{"compound": "La2O5Te", "space_group": "No. 14", "method": "HSE06", "theoretical band gap [eV]": 4.00}
{"compound": "CuPd14Rh", "space_group": "No. 38", "method": "HSE06", "theoretical band gap [eV]": 0.00}
{"compound": "Fe5Hf6Ni", "space_group": "No. 71", "method": "r2SCAN", "theoretical band gap [eV]": 0.00}
{"compound": "CeI3O9", "space_group": "No. 14", "method": "HSE06", "theoretical band gap [eV]": 3.15}
{"compound": "C22H42N4NiO6", "space_group": "No. 2", "method": "HSE06", "theoretical band gap [eV]": 4.71}
{"compound": "CaPd3S4", "space_group": "Pm-3n", "method": "HSE06", "theoretical band gap [eV]": 0.00}
{"compound": "N6Ti4Y", "space_group": "No. 63", "method": "HSE06", "theoretical band gap [eV]": 0.00}
{"compound": "B2 potassium fluoride", "method": "HSE06", "theoretical band gap [eV]": 8.91, "lab value": "KF (NaCl structure, Fm-3m): band gap 11.0 eV (approximate value)"}
{"compound": "calcium silicon nitride", "space_group": "No. 14", "method": "HSE06", "theoretical band gap [eV]": 5.07, "lab value": "CaSiN2 (orthorhombic, Pbca): optical gap 4.16 eV (powder, diffuse reflection spectrum)"}
{"compound": "barium zirconium borate", "space_group": "No. 167", "method": "HSE06", "theoretical band gap [eV]": 6.04}
{"compound": "Na2Re3S6", "space_group": "No. 15", "method": "HSE06", "theoretical band gap [eV]": 2.30}
{"compound": "Ni4Pt5", "space_group": "P1", "method": "HSE06", "theoretical band gap [eV]": 0.00}
{"compound": "EuO2", "space_group": "No. 12", "method": "HSE06", "theoretical band gap [eV]": 3.33}
{"compound": "monoclinic Dy2O3", "space_group": "C2/m", "method": "GW (G0W0@r²SCAN)", "remark": "4f levels left out", "theoretical band gap [eV]": 6.26, "lab value": "Dy2O3 (Ia-3): band gap 5.0 eV"}
{"compound": "CoMnP2", "space_group": "No. 31", "method": "r2SCAN", "theoretical band gap [eV]": 0.00}
{"compound": "Br8CaLi6", "space_group": "No. 225", "method": "HSE06", "theoretical band gap [eV]": 5.99}